Computed values

With r2SCAN linear response, mean field, we obtain for BaFe4O7 (P63/m) a T_N^MFA (linear response) of 1355 K.
With r²SCAN, we obtain for LaAg2F9 (P4/nbm) a calculated band gap of 1.34 eV.